DFT results

- ZrO2 in the polar orthorhombic Pca2_1 phase, 0% biaxial strain in the (101) plane of the film: DFT-PBEsol (remark: not checked against measurements) orientationally averaged static dielectric constant, clamped cell 26.3, κ along the surface normal of the film (static, fixed strain) 25.1, tr(ε∞)/3 5.52, ε11^S (static, a = long axis) 22.6, static dielectric constant along b at fixed strain 29.0, static dielectric tensor component ε33 at fixed strain, with 3 along the polar axis c 27.4
- monoclinic HfO2 (P21/c) with Y on 6.25% of its metal sites, 1.56% of its O sites vacant as charge compensation and an extra 3.12% vacant without it, cell and ions relaxed to zero stress, single Hf30Y2O61 SQS cell: DFT (LDA) (remark: not checked against measurements) orientationally averaged static dielectric constant, clamped cell 17.9, tr(ε∞)/3 5.41, lowest eigenvalue of the clamped static dielectric tensor 14.9, middle eigenvalue of the static dielectric tensor at fixed strain 18.6, greatest principal value of the static relative permittivity tensor at zero strain change 20.0